Calculated properties

Fe4Ir8In3Ga (Pm-3m); DFT-PBEsol; magnetization M 1.07 μB/atom
PdNi4 (C2/m); DFT-PBEsol; magnetization M 0.57 μB/atom
BaCrF6 (R-3m), spins alternating (10-10) planes; DFT-PBEsol; magnetization M 0.00 μB/atom
NbAl2Co (I4/mmm), spins alternating (001) planes; DFT-r2SCAN; magnetization M 0.00 μB/atom
MgMnCoPt (F-43m); DFT-PBEsol; magnetization M 1.04 μB/atom
YUO4 (P4/mmm), +0.8% biaxial strain in the (001) plane; DFT-HSE06; magnetization M 0.17 μB/atom
UPtPb (P-62m); DFT-r2SCAN; magnetization M 1.00 μB/atom
SrRuO3 (Imma), -1% biaxial strain in the (010) plane; DFT-r2SCAN; magnetization M 0.40 μB/atom; vs expt.: unstrained SrRuO3 (perovskite): saturation moment per atom 0.32 μB (approximate, ground state)